Calculated properties

| Crystal | System | Theory | Remark | Result |
|---|---|---|---|---|
| bare Ta(110) | surface Ta atom (bonded to H and 10 Ta; level with the adsorbate-free surface's top heavy atom; one of 2 alike) beside reacted HBr (split into Br (on Ta) and H (on Ta)), coverage 0.81 per nm² | r2SCAN ΔSCF on r2SCAN+rVV10 geometries | other products may be lower | Ta 4f7/2 core-level binding energy relative to EF (calibrated against one experimental peak) 21.92 eV; tantalum 4f7/2 core-electron binding energy shift (ΔCEBE) from the same level in the substrate 0.35 eV; initial-state contribution to the Ta 4f7/2 core-level shift relative to the substrate peak 0.44 eV; core-hole screening contribution to the Ta 4f7/2 BE shift relative to the substrate signal -0.09 eV |
| bare θ-TaN(0001), ending in Ta | surface Ta atom (bonded to 3 N, and to Cl and Mo of the adsorbate; level with the adsorbate-free surface's top heavy atom) beside reacted MoCl5 (split into Cl2Mo (on Ta) and 3 × Cl (on Ta)), at a coverage of 1.12/nm² | r2SCAN ΔSCF on r2SCAN+rVV10 geometries | its lab check passed, but had no case like this; the surface is metastable, as it has a lower form; its calibration, in a metal, may not carry over; other products may be lower | Ta 4f7/2 core-level binding energy relative to EF (calibrated against one experimental peak) 22.57 eV |